Simulation summary

Compound, Space group, System, Functional, Result
InSbO4, P21/c, (011) surface, "HSE06, with the vacuum from r²SCAN+rVV10", ionization potential from the HSE06 hybrid functional 8.99 eV; electron affinity χ calculated with HSE06 6.18 eV
Ga2Te2Se, Imm2, (010) surface, "HSE06, with the vacuum from r²SCAN+rVV10", ionization potential from the HSE06 hybrid functional 5.82 eV; electron affinity χ calculated with HSE06 4.08 eV
FeOCl-type zirconium chloronitride(001) surface, -, -, "HSE06, with the vacuum from r²SCAN+rVV10", "ionization potential from the HSE06 hybrid functional 7.16 eV; EA (HSE06, most stable surface) 4.27 eV"
α-plumbous oxide(001) surface, -, -, "HSE06, with the vacuum from r²SCAN+rVV10", "ionization potential from the HSE06 hybrid functional 4.45 eV; EA (HSE06, most stable surface) 2.69 eV"
LaB2N3, P6/mmm, (10-10) surface, "HSE06, with the vacuum from r²SCAN+rVV10", "ionization potential from the HSE06 hybrid functional 5.46 eV; EA (HSE06, most stable surface) 4.31 eV"
chalcopyrite zinc tin diarsenide(110) surface, "I4̄2d, #122", -, "HSE06, with the vacuum from r²SCAN+rVV10", "ionization potential from the HSE06 hybrid functional 5.19 eV; EA (HSE06, most stable surface) 4.28 eV"
ThNCl, P4/nmm, (001) surface, "HSE06, with the vacuum from r²SCAN+rVV10", "ionization potential from the HSE06 hybrid functional 6.43 eV; EA (HSE06, most stable surface) 2.86 eV"
rhombohedral ClF₃Ge(112̄0) surface, "R3m, #160", against: InP, "HSE06, with the vacuum from r²SCAN+rVV10", ionization potential from the HSE06 hybrid functional 9.68 eV; electron affinity χ calculated with HSE06 3.36 eV
orthorhombic Cu₂Se₄SiTl₂(110) surface, "Ibam, #72", -, "HSE06, with the vacuum from r²SCAN+rVV10", "ionization potential from the HSE06 hybrid functional 5.07 eV; EA (HSE06, most stable surface) 3.95 eV"
orthorhombic BiClHgO₂(010) surface, "Cmcm, #63", -, "HSE06, with the vacuum from r²SCAN+rVV10", "ionization potential from the HSE06 hybrid functional 7.12 eV; EA (HSE06, most stable surface) 5.37 eV"
tetragonal BaCdI₄(001) surface, "P4/nbm, #125", -, "HSE06, with the vacuum from r²SCAN+rVV10", "ionization potential from the HSE06 hybrid functional 6.73 eV; EA (HSE06, most stable surface) 3.08 eV"
monoclinic I₂TeTh(100) surface, "C2/m, #12", -, "HSE06, with the vacuum from r²SCAN+rVV10", "ionization potential from the HSE06 hybrid functional 5.62 eV; EA (HSE06, most stable surface) 4.03 eV"